DFT results

(101) surface of α-cristobalite SiO2 with 4.9 single Si-OH groups per nm², reaction O-[C3H9Si]* + Ru(EtCp)2 → O-Ru(EtCp)* + [C3H9Si]EtCp (Ru(EtCp)2 = bis(ethylcyclopentadienyl)ruthenium) at a full inhibitor layer of (dimethylamino)trimethylsilane (bound by SiMe3(NMe2) + H* → SiC3H9* + C2H7N; 2.5 per nm²), less one molecule per cell,, 1.63 nm² cell by r2SCAN+rVV10 (remark: not checked against measurements; a higher saddle may lie on the way; from a constrained structure, not a true saddle) => transition-state energy relative to the separated reactants 2.73 eV, E_TS − E_IS, with the adsorbed state as initial state (IS) 3.58 eV